First-principles data

r²SCAN+rVV10 run on ZnAlSbTe (R3m) finished: K0 = 54 GPa
r²SCAN+rVV10 run on rhombohedral DySiO (R-3m) finished: K0 = 120 GPa